Si2N2O, Si PKA, sinoite-type, c < b < a setting, N_3O_1 site, 200-atom supercell, 0 K, PKA direction ~3° from [-100], 15° from a nearest-neighbour bond direction, impact parameter 0.2 Å to the Si atom 3.1 Å ahead by r²SCAN molecular dynamics (remark: this method missed its lab check in oxides; from the kinematics of one head-on collision with a free atom) -> minimum xenon ion kinetic energy to reach the recoil threshold for any stable defect 44.8 eV, knock-on threshold E_th (incident electron energy, any stable defect) 264 keV
BN (F-43m), recoiling B atom, bonded to 4 N, 184-atom cell at 0 K, kicked about 3° off [110], 38° from pointing at a bonded neighbour, on a line that passes 0.1 Å from the B atom 2.5 Å ahead by r²SCAN molecular dynamics (remark: not checked against measurements; the damage lies in a narrow window, as a stronger kick left none; from the kinematics of one head-on collision with a free atom) -> minimum xenon ion kinetic energy to reach the recoil threshold for any stable defect 92.5 eV, knock-on threshold E_th (incident electron energy, any stable defect) 115 keV
Sb2Te3, Te PKA, tetradymite, 3 × Sb coordination, 140-atom box at 0 K, r2SCAN+rVV10 equilibrium lattice, recoil about 3° off [11-20] and 42° off a bond, impact parameter 0.2 Å to the Te atom 4.3 Å downstream by r²SCAN molecular dynamics (remark: not checked against measurements; the damage lies in a narrow window, as a stronger kick left none; from the kinematics of one head-on collision with a free atom) -> minimum xenon ion kinetic energy to reach the recoil threshold for any stable defect 7.93 eV, knock-on threshold E_th (incident electron energy, any stable defect) 345 keV